{"compound": "gaseous ReF", "method": "PBE0-D3(BJ)", "remark": "a ground state's spin is unsure", "dipole moment [D]": 2.28, "E_HOMO [eV]": -5.65, "calculated E_LUMO − E_HOMO [eV]": 2.54, "ZPE [kJ/mol]": 4.3, "standard molar entropy S°_m(298 K) [J/(mol K)]": 253, "harmonic wavenumber of the strongest infrared band [cm-1]": 714}